## step in which adsorbed Al(CH<sub>3</sub>)<sub>3</sub>Cl and adsorbed TiCl<sub>3</sub> react to give adsorbed Al(CH<sub>3</sub>)<sub>2</sub>Cl and adsorbed Ti(CH<sub>3</sub>)Cl<sub>3</sub> on Al-terminated Al<sub>3</sub>Ti(110)
RPBE//rev-vdW-DF2 results
remark: this method puts whole depositions too far uphill; an adsorbate has partly split
surface reaction energy ΔE, each adsorbate in its own cell: -0.26 eV

## monoclinic O<sub>2</sub>Zr, Mn substitutional on Zr (MnZr), net magnetization 3 μB (q = 0), 4 μB (q = -1)
HSE06 results
remark: such values missed their lab check
Franck–Condon shift d<sub>FC</sub> in charge state 0, from the geometry of charge state -1: 1.23 eV
Huang-Rhys parameter for charge state 0, from the relaxed geometry of charge state -1: 26
energy of the effective phonon mode at charge 0, 1D configuration coordinate for the 0/-1 transition: 41 meV
Franck–Condon shift d<sub>FC</sub> in charge state -1, from the geometry of charge state 0: 1.39 eV
Huang-Rhys parameter for charge state -1, from the relaxed geometry of charge state 0: 31
energy of the effective phonon mode at charge -1, 1D configuration coordinate for the 0/-1 transition: 40 meV